* La3Au2Si4 (C2/m), (110) surface, film thickness 7.9 Å: v2-sregTM work function 3.26 eV
* YScO4 (Cm), titanium incorporated on the yttrium sublattice (TiY), dopant: Ti, 12.5%: r2SCAN calculated widest gap near the Fermi level 1.156 eV, calculated gap between filled and empty levels 0.000 eV
* Ni3PdAu2Zn2 (Fmmm): PBEsol+DMFT calculated band gap 0.00 eV
* YScSb (P4/nmm): PBEsol (remark: without LO-TO splitting) highest zone-center phonon frequency 256 cm-1